With r²SCAN, we obtain for a P atom occupying a S lattice site (PS) (site 3 of 6) in Bi3InS6 (space group Cm) (1 in 18) (remark: doubtful: it includes the strain energy of another functional's geometry) a substitution energy of 2.01 eV.
Calculations on a sheet of WMoTe3Se with PBEsol (remark: doubtful) yield an electron affinity of 3.61 eV.